Computed values

| Formula | Symmetry | Theory | Remark | Highest zone-center phonon [cm⁻¹] |
|---|---|---|---|---|
| YbPdH3 | Pm-3m | DFT-r2SCAN | without LO-TO splitting | 1216 |
| pyrite-type GeN2 | Pa-3 | DFT-r2SCAN | without LO-TO splitting | 984 |
| orthorhombic Y4O4S3 | No. 38 | DFT-r2SCAN | without LO-TO splitting | 564 |
| trigonal BiZrNbO6 | No. 163 | DFT-r2SCAN | has imaginary modes; without LO-TO splitting | 706 |
| B2 ScZn | No. 221 | DFT-r2SCAN | without LO-TO splitting | 203 |
| rhombohedral Na3Sn2ClF6 | No. 167 | DFT-r2SCAN | without LO-TO splitting | 505 |
| tetragonal Sc2Rh4ZnGa | No. 123 | DFT-r2SCAN | without LO-TO splitting | 300 |
| orthorhombic NiIr2 | No. 71 | DFT-r2SCAN | without LO-TO splitting | 218 |
| monoclinic La4PdO7 | No. 12 | DFT-r2SCAN | has imaginary modes; without LO-TO splitting | 559 |
| 6H-CdI2 | P3m1 | r2SCAN+rVV10 | without LO-TO splitting | 150 |
| orthorhombic Sr2ZnAsP | No. 36 | r2SCAN+rVV10 | without LO-TO splitting | 265 |
| LiSr3NbO6 | R-3c | DFT-r2SCAN | without LO-TO splitting | 727 |
| RuTa2O7F | Cmmm | DFT-r2SCAN | without LO-TO splitting | 831 |
| monoclinic Sc2(SeO3)2(SeO4) | No. 14 | DFT-r2SCAN | without LO-TO splitting | 961 |
| monoclinic V2Te9 | No. 15 | r2SCAN+rVV10 | without LO-TO splitting | 260 |
| tetragonal Ca4SnS5 | No. 139 | DFT-r2SCAN | has imaginary modes; without LO-TO splitting | 296 |